Simulation summary

According to PBEsol, hexagonal PuIr3B2 (plutonium iridium boride) [P6/mmm] has a computed band-gap energy of 0.0 eV. At the LDA level, monoclinic Bi2Pt4CaBaSb2 [P2_1/m] (2 + 2 superlattice) shows a computed band-gap energy of 0.0 eV. According to rVV10, a freestanding sheet of Te2Se has a computed band-gap energy of 0.7 eV. At the HSE06 level, tetragonal Y6ZnCdN2 (yttrium zinc cadmium nitride) [P4/mmm] (1 + 1 superlattice) shows a computed band-gap energy of 0.0 eV.